Calculated properties

According to TPSSh, monoclinic InSbSe (No. 6) has a theoretical band gap of 1.4 eV.
According to HSE06, the (100) tetragonal GdCuGa₃ surface (No. 107) (film thickness 8.2 Å) has a net moment of 1.4 μB per atom.